Simulation summary

HSE06 at r²SCAN's lattice predicts that a Si-on-Hf substitution neighboring a Hf vacancy in ferroelectric orthorhombic hafnia (charge -4, C1 symmetry, local vibrational mode: the 2nd highest of 3, mainly a stretch of O-Si) (remark: its lab check passed, but had no case like this) has a harmonic vibrational frequency of 879 cm⁻¹.

r²SCAN+rVV10 gives the band of the C-C stretch of CH bonded to two C and two Ru (mixed with the bend of CH bonded to two C and two Ru; C-C stretch of CH bonded to two C and Ru; one mode per cell) at the reacting site after the step RuCp2 → C10H9Ru* + H* (RuCp2 dissociates at a C-H bond of a ring) on Ru(0001), with a quarter layer of O in hcp hollows (2×2) (1.0 nm² cell) (remark: such values missed their lab check in r2SCAN+rVV10; the product may have lower forms) a harmonic frequency of 975 cm⁻¹.

PBEsol predicts that the band of the rock of CH3 bonded to C (mixed with the rock of CH2 bonded to C and O; the 3rd highest in wavenumber of 3 such; 3 modes per cell) at the reacting site after the step O-H* + Hf(OEt)4 → O-Hf(OEt)3* + EtOH on α-cristobalite SiO2(101) with a single-silanol density of 4.9 nm⁻² (computational cell 1.6 nm² in area) (remark: such values missed their lab check in r2SCAN+rVV10; the product may have lower forms) has an intensity-weighted average harmonic wavenumber of 771 cm⁻¹.

RPBE at r²SCAN's lattice gives As on C's site next to interstitial C in C (Fd-3m) (charge -1, Cs symmetry, local vibrational mode: the highest of 5 found about its light atoms, mainly a stretch of C-C) (remark: the defect has a further local mode, which wasn't calculated) a harmonic vibrational frequency of 1832 cm⁻¹.

r2SCAN predicts that a Sb-on-Si substitution neighboring an O interstitial in zinc-blende SiGe (an ordered alloy, charge -1, Cs symmetry, local vibrational mode: the 8th highest of 8, in a phonon gap) (remark: its lab check passed, but had no case like this) has a harmonic vibrational frequency of 267 cm⁻¹ and a harmonic vibrational frequency with ¹⁸O substituted for ¹⁶O at the defect O atom of 259 cm⁻¹.

rev-vdW-DF2 gives the band of the rock of CH3 bonded to two Rh (the higher in wavenumber of 2 such; one mode per cell) at the reacting site after the step AlMe3 → AlMe2* + Me* on clean Rh(111) (computational cell 1.0 nm² in area) (remark: such values missed their lab check in r2SCAN+rVV10; the product may have lower forms) a harmonic frequency of 760 cm⁻¹.

r2SCAN predicts that Si on N's site next to Ti on Si's site in beta-Si3N4 (P63/m) (charge +2, Cs symmetry, local vibrational mode: the highest of 2, mainly a stretch of N-Si) (remark: the ground state's spin is unsure; may lie within the host's longitudinal optical band) has a harmonic vibrational frequency of 1138 cm⁻¹ and a harmonic vibrational frequency with silicon-30 substituted for the defect's silicon-28 atom of 1134 cm⁻¹.

rev-vdW-DF2 predicts that the band of the antisymmetric deformation of CH3 bonded to Si (2 modes per cell) at the reacting site after the step SiH3CH3(g) → SiH3* + CH3* (at the two atoms of one dimer (bare Si and bare Si)) on Si(001)-(2×1) surface terminated with hydrogen except at the reaction site (computational cell 2.4 nm² in area) (remark: the product may have lower forms) has an intensity-weighted average harmonic wavenumber of 1397 cm⁻¹.